Simulation summary

amorphous SiO2 with a free OH surface concentration of 1.4 × 10¹⁴ cm⁻², recoil ejection of Si(OH) from the surface, Si(OH) recoiling as a unit along the outward normal, bound to the surface by 3 Si–O bonds, its Si initially 1.05 Å below the uppermost atom, 1.45 nm² supercell at 0 K; PBEsol on r²SCAN geometries (remark: not checked against measurements; a learned potential made the glass); neutral Si(OH) removal energy at frozen geometry 15.35 eV
CH3C(O)CHC(CH2)O adsorbed on Si-terminated PtSi(011) (axes b < a < c) precovered with 15.8 Si per nm², 1.58 nm² cell; optB88-vdW//rev-vdW-DF2 (remark: the same calculation in rev-vdW-DF2 missed its lab check on clean surfaces; the surface itself rearranges; the layer rearranges into a higher form than its reference, and a lower one may exist; the search may have missed a lower arrangement of the layer); formation energy relative to CH4(g), H2O(g) and H2(g) 3.33 eV; ΔΔE_ads vs. clean surface (positive = weaker binding) 0.10 eV
gaseous Mo(vtms)(CO)4⁻, doublet, anion of: tetracarbonyl(vinyltrimethylsilane)molybdenum; ωB97X-D3(BJ); min. Hirshfeld spin on one CO ligand -0.03; highest spin population of a single coordinated CO from Hirshfeld analysis 0.23
θ-Al2O3, V(O)–F(O) complex, charge 0, spin 1/2, on the O site with 3 Al at a mean 1.83 Å and the O site with 3 Al at a mean 1.79 Å, about C1 symmetry, nucleus: O with 3 Al at 1.78 to 1.84 Å, 3.39 Å from the atom with the most spin; DD-PBE0 on HSE06 geometries; Fermi contact hyperfine coupling a_iso of ¹⁷O -45.2 MHz; A_dip(¹⁷O) (A∥ = A_iso + 2A_dip) -3.97 MHz; ¹⁷O nuclear quadrupole coupling e²Qq/h 2.69 MHz; net spin within the atom's Voronoi cell 0.032 electrons
GeH4 + HBr → GeH3Br + H2 (gas-phase protonolysis); CCSD(T)//ωB97X-D3(BJ) (remark: the same calculation in ωB97M-V missed its lab check on activation energies; its basis overbinds saddles with such heavy atoms, so the barrier is probably too low); singlet TS enthalpy relative to isolated reactants (T = 298 K) 171.0 kJ/mol
Al3Sc [Pm-3m], L12 structure, in shear on (001) along [110], other stresses relaxed; DFT (PBEsol); true shear stress at a shear strain of 21% 11.1 GPa
HfO2(001) (monoclinic, clean surface), Mo atom (bonded to 6 F, and to O of the surface) of intact adsorbed MoF6, adsorbed at a surface density of 0.95 × 10¹⁴ per cm²; r²SCAN ΔSCF on r²SCAN+rVV10 geometries (remark: not checked against measurements; the surface is metastable, as it has a lower form; partly dissociated, with a bond stretched by over 18%; at best metastable, as a reacted form is lower; a bond of the surface opens; less sure for a transition metal in a compound); initial-state term of ΔEB(Mo 3d5/2) relative to Mo attached to 6 F in MoF6 gas -0.96 eV
SiMe2(NMe2)2 adsorbed on chlorinated rutile TiO2(110), with 2.6 terminal Cl and 2.6 bridging Cl per nm², associative (non-dissociative) adsorption at 0.87 nm⁻²; HSE06-D3//r²SCAN+rVV10 (remark: not checked against measurements; the program warned about an electronic state; the gap nearly closes, so it's sensitive to the cell and method; depends on the slab's thickness); adsorption energy, negative when adsorption is favourable -0.93 eV
CHOH* → HCO* + H* on the Si/Ti-terminated C54-TiSi2(131) surface (lattice parameters a < b < c); rev-vdW-DF2; oxygen-hydrogen distance in the activated complex (bond being broken) 1.30 Å; transition-state imaginary-mode wavenumber with immobile slab atoms, sign dropped 1331 cm⁻¹; net adsorbate charge at the transition state from Bader analysis -1.40 e; ΔZPE‡ (forward) -0.16 eV
o-ZrO2 (Pca21) with 6.25 cation % Al filled layer by layer into adjacent cation planes stacked along [001] and compensating vacancies at 1.56% of the O positions, zero stress, Zr30Al2O63 supercell, single domain, axis 1 ∥ long axis, axis 3 ∥ P (fluorite reference); HSE06 hybrid DFT (remark: not checked against measurements); elastic stiffness C11 287 GPa; elastic stiffness C22 387 GPa; elastic stiffness C33 385 GPa; elastic stiffness C23 126 GPa; elastic stiffness C13 79 GPa; elastic stiffness C12 112 GPa
unmodified GaN (10-10) surface, ordered monolayer of the phosphonic acid C18H39O3P (R-PO(OH)2 → RPO3H* + H*, R = octadecyl, H* on a surface anion); optB88-vdW on rev-vdW-DF2 geometries (remark: not checked against measurements; a small difference, which magnifies errors; at one density or more, protons moved, so the layer isn't quite the equation's product); reaction energy per additional molecule as coverage goes from 2.43 to 3.04 nm⁻² (negative if favourable) -7.7 eV; reaction energy per additional molecule as coverage goes from 3.04 to 4.06 nm⁻² (negative if favourable) -3.9 eV
Si(110) surface with all other sites capped by H, band of the Ge-H stretch of GeH bonded to Ge and two Si (one mode per cell) at the reacting site after the step PH3(g) → PH2* + H* (at two bonded surface atoms (bare Ge and bare Ge)), 1.3 nm² surface cell; rev-vdW-DF2 (remark: not checked against measurements; the product may have lower forms); IR intensity per cell from the dynamic dipole normal to the surface 11 km/mol
Ge4SSe3 [P-1], Si(Se), ordered alloy, Wyckoff position 2i, coordinated by 3 Ge at an average distance of 2.57 Å; G0W0@r²SCAN + r²SCAN+rVV10 relaxation energies (remark: not converged with the cell's size; not checked against measurements); (0/-2) thermodynamic transition level above the valence band edge 0.64 eV
the transition state for diffusion of N into the Si-terminated IrSi(011) surface, axes b < a < c, the most weakly bound atom of an adsorbed layer of 5.1 N atoms/nm² (4 per cell), with the others left on the surface, between its most stable site on the surface and that up to 2.15 Å deep; rev-vdW-DF2 (remark: the layer reconstructs the surface, and other reconstructions may be lower; a whole plane shifted sideways, so it may depend on the slab's size; the saddle leads to a state with another adatom moved); maximum displacement of a substrate atom due to all N atoms in the supercell 1.38 Å; substrate distortion energy E_dist per cell from all nitrogen atoms combined 5.40 eV
a-InGaZnO (In:Ga:Zn = 4:1:1), O atom (bonded to 2 In and 1 Zn; 2.61 Å from the defect) at interstitial H (charge -1; as H on metal; nearest metals Zn at 1.7 Å, In at 1.9 Å, In at 3.1 Å, Zn at 3.2 Å and In at 3.2 Å); r2SCAN meta-GGA (remark: not checked against measurements; a learned potential made the glass; usually not the lowest form at this charge; without the cell's charged background, about 0.2 eV higher per unit of positive charge; with the core hole its sign may differ); initial-state contribution to the O 1s binding energy shift from the average over O atoms in the defect-free film -0.12 eV; defect-induced initial-state shift in the O 1s binding energy of the same atom -0.10 eV
Ge(111), with one H on each top Ge atom, etch step (*Ge)SiH2(OH) + H2O(g) → *GeH + SiH2(OH)2(g) (H2O breaking the last Si-Ge back bond), 1.25 nm² cell; rev-vdW-DF2//r²SCAN+rVV10 (remark: not checked against measurements); initial-state adsorption energy Ead (negative for binding) -0.37 eV; E_rxn (non-interacting products minus non-interacting reactants) -0.55 eV; energy of the adsorbed products relative to the separated reactants -0.78 eV; desorption energy of the gas-phase product 0.23 eV
hydroxyl-terminated monoclinic ZrO2(001) with 7.5 bridging OH/nm², loaded with 3.7 HCl/nm², 1.07 nm² supercell; rev-vdW-DF2//r²SCAN+rVV10; ΔE_vac vs. the unmodified surface (referenced to the potential deep in the slab) 1.22 eV
amorphous ternary oxide containing gallium and zinc in a mole ratio of 5 to 1, Ga atom (with a share of the trapped electrons; neighbours O at 1.90, 1.91 and 1.97 Å; nearest metal Zn at 2.46 Å; 2.39 Å from the defect) at interstitial H (charge -1; as a hydroxyl; nearest metals Ga at 2.4 Å, Ga at 2.5 Å, Zn at 2.8 Å, Ga at 2.9 Å and Ga at 3.0 Å); r²SCAN ΔSCF (remark: not checked against measurements; a learned potential made the glass; metals trap two of the electrons; includes a lasting rearrangement of the glass; without the cell's charged background, about 0.2 eV higher per unit of positive charge); EB(Ga 2p) − ⟨EB(Ga 2p, defect-free film)⟩ -0.75 eV
HfO4Zr [Pc], W(Hf), polar orthorhombic phase, Hf and Zr in alternate (001) planes, charge -1, spin 3/2, about C1 symmetry, nucleus: W with 6 O at 2.06 to 2.21 Å, part of the defect and with the most spin; DD-PBE0 on HSE06 geometries (remark: transition-metal guests' couplings missed their lab check; much of the isotropic part may be the PAW potential's error; the PAW potential made test molecules' isotropic parts too large; the orbital term is left out, and may be large; the isotropic part lacks core polarization); tungsten-183 isotropic HFCC -158 MHz
Ru2Si [Pnma], free-standing 0.79 nm diameter [010] nanowire, 15 atoms per repeat, as Ru10Si5, 300 K, current along the wire, by projection on atomic spheres; r2SCAN meta-GGA (remark: magnetic here, unlike the bulk, perhaps spuriously; functionals differ widely on its moments); proportion of the total ballistic conductance G_bal on atoms with reduced coordination 95.0 %
bixbyite In2O3 [Ia-3], V(In)–Ga(In) complex, first In site 6-coordinate by O, mean 2.19 Å, second In site 6-coordinate by O, mean 2.19 Å, spin-only moments 1 μB (charge 0) and 0 μB (charge -1); HISS (remark: this method missed its lab check); (0/-1) thermodynamic transition level above the valence band edge 2.69 eV; (0/-1) thermodynamic transition level below the conduction band edge 0.85 eV
amorphous ternary oxide containing indium and gallium in a mole ratio of 2 to 1, O atom (bonded to 2 In and 1 Ga; 3.00 Å from the defect) at interstitial H (charge -1; as H on metal; nearest metals In at 1.8 Å, In at 2.0 Å, Ga at 2.7 Å, In at 3.5 Å and In at 3.6 Å); r2SCAN meta-GGA (remark: not checked against measurements; a learned potential made the glass; usually not the lowest form at this charge; includes a lasting rearrangement of the glass; without the cell's charged background, about 0.2 eV higher per unit of positive charge; with the core hole its sign may differ); initial-state contribution to the O 1s binding energy shift from the average over O atoms in the defect-free film 0.02 eV; defect-induced initial-state shift in the O 1s binding energy of the same atom -0.33 eV
unmodified ZrN (100) surface, ordered monolayer of the amine C4H11N (R-NH2 → RNH2*, R = butyl), areal density 3.82 nm⁻², 2-molecule supercell; rev-vdW-DF2 (remark: this kind of calculation missed its lab check); ML thickness (top atom of uncoated substrate to top atom of film, leaving out H) 5.3 Å
BHF2/Pt(111) adsorption system; RPBE//rev-vdW-DF2 (remark: the same calculation in rev-vdW-DF2 missed its lab check; some starts fell apart, so it may be short-lived); surface binding energy of the adsorbate, Eb (negative if bound) 0.05 eV; formation energy relative to HF(g), BH3(g) and H2(g) -2.67 eV